Simulation summary

Ca2MnSbO6 in P-1 | r²SCAN+U | conduction-band effective mass at 22° from [1$\bar{1}$0] 1.6 mₑ | m$_{e}$* at 22° from the ab-plane normal 1.8 mₑ | conduction-band effective mass at 6° from [110] 3.8 mₑ
P$_{4}$S$_{6}$ in P2$_{1}$/m, no. 11 | r²SCAN+rVV10 | electron mass in a direction 16° away from the perpendicular to the b–c plane 0.73 mₑ | conduction-band effective mass at 16° from the c axis 1.1 mₑ | electron m* (∥ b) 1.5 mₑ
thallium thulium bismuth selenide Tl$_{3}$Tm$_{2}$BiSe$_{6}$ in C2/m, no. 12 | r²SCAN+rVV10 | m$_{e}$* along [10$\bar{1}$] 0.19 mₑ | electron effective mass perpendicular to that direction 0.35 mₑ
barium erbium copper selenide BaErCuSe$_{3}$ in Cmcm, no. 63 | r²SCAN+rVV10 | electron m* (∥ a) 0.32 mₑ | electron m* (∥ b) 0.81 mₑ | electron mass parallel to the c-axis 0.88 mₑ
Cs$_{4}$Sb$_{2}$S$_{5}$ in Cm, no. 8 | r²SCAN+rVV10 | electron m* (∥ b) 1.6 mₑ | conduction-band effective mass at 3° from [101] 1.6 mₑ | conduction-band effective mass at 12° from [10$\bar{1}$] 2.8 mₑ
C$_{11}$H$_{17}$NO in C2, no. 5 | r²SCAN+rVV10 | electron m* (∥ b) 2.6 mₑ | conduction-band effective mass at 23° from [101] 39 mₑ
CsCeS3 in C2/m | r²SCAN+rVV10 | m$_{e}$* at 21° from the ab-plane normal 32 mₑ
rubidium silver hafnium telluride Rb$_{2}$Ag$_{2}$HfTe$_{4}$ in C222, no. 21 | r²SCAN+rVV10 | electron m* (∥ a) 0.42 mₑ | electron mass parallel to the c-axis 0.57 mₑ | electron m* (∥ b) 0.86 mₑ
KNa3FeH6 in R-3m | r2SCAN | electron eff. mass (ab plane) 0.45 mₑ | electron mass parallel to the c-axis 0.57 mₑ
HoAgSe2 in P212121 | r2SCAN | electron m* (∥ a) 0.42 mₑ | electron m* (∥ b) 1.5 mₑ | electron mass parallel to the c-axis 2.6 mₑ
cesium sodium arsenide Cs$_{5}$NaAs$_{2}$ in P6$_{3}$/mmc, no. 194 | r²SCAN+rVV10 | electron eff. mass (ab plane) 0.27 mₑ | electron mass parallel to the c-axis 0.24 mₑ
Al$_{6}$(BO$_{3}$)$_{5}$F$_{3}$ in P6$_{3}$/m, no. 176 | r2SCAN | electron eff. mass (ab plane) 0.61 mₑ | electron mass parallel to the c-axis 0.66 mₑ
rubidium gallium arsenide Rb$_{2}$GaAs$_{2}$ in P2$_{1}$/c, no. 14 | r²SCAN+rVV10 | conduction-band effective mass at 3° from the c axis 0.54 mₑ | electron mass in a direction 3° away from the perpendicular to the b–c plane 0.84 mₑ | electron m* (∥ b) 1.3 mₑ
barium iron titanium oxide Ba$_{3}$Fe$_{2}$TiO$_{9}$ in P6$_{3}$mc, no. 186 | r²SCAN+U | electron eff. mass (ab plane) 1.4 mₑ
lead indium neptunium bromide Pb$_{2}$InNpBr$_{8}$ in P2/m, no. 10 | r²SCAN+rVV10 | electron m* (∥ b) 29 mₑ | electron mass in a direction 4° away from the perpendicular to the b–c plane 40 mₑ
strontium cerium tantalum oxide Sr$_{2}$CeTaO$_{6}$ in P2$_{1}$/c, no. 14 | r²SCAN+U | electron m* (∥ b) 0.87 mₑ | electron mass in a direction 5° away from the perpendicular to the b–c plane 1.1 mₑ | conduction-band effective mass at 5° from the c axis 1.1 mₑ
FrCu$_{2}$ICl$_{2}$ in P2$_{1}$/m, no. 11 | r²SCAN+rVV10 | conduction-band effective mass at 15° from the c axis 0.32 mₑ | electron m* (∥ b) 0.37 mₑ | electron mass in a direction 15° away from the perpendicular to the b–c plane 0.42 mₑ
calcium lead copper fluoride CaPbCu$_{2}$F$_{8}$ in I$\bar{4}$, no. 82 | r2SCAN | electron eff. mass (ab plane) 30 mₑ | electron mass parallel to the c-axis 15 mₑ
Ra2Ag5CmS6 in C2/m | r2SCAN | conduction-band effective mass at 9° from [101] 0.27 mₑ | electron m* (∥ b) 0.35 mₑ | conduction-band effective mass at 4° from [10$\bar{1}$] 0.50 mₑ
Ca2CrHfO6 in P21/c | r²SCAN+U | electron mass in a direction 19° away from the perpendicular to the b–c plane 6.1 mₑ | conduction-band effective mass at 19° from the c axis 14 mₑ | electron m* (∥ b) 15 mₑ
gallium titanium fluoride Ga$_{2}$TiF$_{8}$ in C2/m, no. 12 | r²SCAN+U | electron m* (∥ b) 1.9 mₑ
magnesium zinc manganese sulfide MgZn$_{2}$MnS$_{4}$ in I$\bar{4}$2m, no. 121 | r2SCAN | electron eff. mass (ab plane) 0.36 mₑ | electron mass parallel to the c-axis 0.39 mₑ
lithium manganese ruthenium oxide Li$_{3}$MnRuO$_{6}$ in C2, no. 5 | r²SCAN+U | electron m* (∥ b) 6.3 mₑ | electron mass in a direction 20° away from the perpendicular to the b–c plane 7.5 mₑ | conduction-band effective mass at 20° from the c axis 14 mₑ
sodium lithium copper fluoride NaLi$_{2}$CuF$_{6}$ in R3, no. 146 | r2SCAN | electron eff. mass (ab plane) 21 mₑ | electron mass parallel to the c-axis 25 mₑ